formula  case  theory  remark  reaction barrier referenced to the separately adsorbed reactants [eV]
elementary step Mo(CH2CHCH2)4* + O* → Mo(CH2CHCH2)3* + CH2CH(CH2)O* on Mo(110)  -  r²SCAN+rVV10//rev-vdW-DF2  the same calculation in rev-vdW-DF2 missed its lab check; only an estimate, as no saddle converged  2.23
the reaction SiCH3* + H* → CH4* + Si* on Ru(0001)  -  RPBE//rev-vdW-DF2  only an estimate, as no saddle converged  2.22
elementary step CH3CH* + O* → CH2CH* + OH* on Rh(111)  -  r²SCAN+rVV10//rev-vdW-DF2  the same calculation in rev-vdW-DF2 missed its lab check; the slab's lower magnetic state isn't used  1.45
reaction Ir(EtCp)(cod)* + H* → Ir(cod)* + EtCpH* on Ir(111)  EtCpH: 1-ethylcyclopentadiene, cod: 1,5-cyclooctadiene  optB88-vdW//rev-vdW-DF2  the same calculation in rev-vdW-DF2 missed its lab check; the path may rise further; only an estimate, as no saddle converged  0.89